## Hf3GeO8 (space group I-42m)
an optimally tuned hybrid (PBE-based) results
tuned fraction of short-range exact exchange: 26.5 %
position variance ⟨r²⟩ − ⟨r⟩² of the tuning Wannier function: 1.14 Å²